First-principles data

r²SCAN predicts that substitutional La on the Ga site in indium gallium zinc oxide in R3m has a number of unpaired electrons per defect of charge +1 of 1 and a number of unpaired electrons per defect of charge 0 of 0.0.

r²SCAN gives Zr on B's site in Al7BN8 in Cm (an ordered alloy) (remark: the spin is unsure) a number of unpaired electrons per defect of charge +1 of 0.0, a number of unpaired electrons per defect of charge 0 of 1, a number of unpaired electrons per defect of charge -1 of 0.0 and a Zr local moment for q = 0 (PAW sphere) of 0.56 μB.

r²SCAN predicts that interstitial Au in ZrO2 in Pca21 (remark: the spin is unsure; a lower state may be missing; the guest may have taken a host atom's site) has a number of unpaired electrons per defect of charge -1 of 0.0.

r2SCAN+rVV10 gives substitutional C on the W site in 2H-tungsten disulfide (remark: the spin is unsure) a number of unpaired electrons per defect of charge 0 of 0.0, a number of unpaired electrons per defect of charge -1 of 1 and a C local moment for q = -1 (PAW sphere) of 0.01 μB.

r²SCAN predicts that substitutional B on the Cu site in cuprous oxide in Pn-3m has a number of unpaired electrons per defect of charge +2 of 0.0, a number of unpaired electrons per defect of charge +1 of 1, a number of unpaired electrons per defect of charge 0 of 0.0 and a B local moment for q = +1 (PAW sphere) of 0.10 μB.

r2SCAN+rVV10 predicts that substitutional Bi on the Se site in 2H-tungsten diselenide in P6_3/mmc has a number of unpaired electrons per defect of charge 0 of 1, a number of unpaired electrons per defect of charge -1 of 0.0 and a Bi local moment for q = 0 (PAW sphere) of 0.20 μB.

r²SCAN gives substitutional O on the N site in Al3YN4 in Cm (ordered alloy, substitution at a 2a site surrounded by 2 aluminum and 2 yttrium atoms, on average 1.99 Å away) a number of unpaired electrons per defect of charge 0 of 1.

r²SCAN gives substitutional La on the Si site in 3C-silicon carbide a number of unpaired electrons per defect of charge 0 of 1, a number of unpaired electrons per defect of charge -1 of 0.0 and a La local moment for q = 0 (PAW sphere) of 0.14 μB.